Compound	Symmetry	Method	Result
bismuth platinum oxide BiPtO3	P21/m	HSE06	calculated Eg 1.9 eV
IrZn4 intermetallic	C2/c	r2SCAN	atomic volume 14 Å3/atom
ordered Fe3Ga0.5Al0.5	Cmmm	r2SCAN	E_f -0.1 eV atom⁻¹
B2InNbO6	Pmn21	r2SCAN	energy above the ground-state hull 55 meV/atom; energy of cohesion 6.25 eV atom⁻¹; ρ_calc 3.83 g/cm³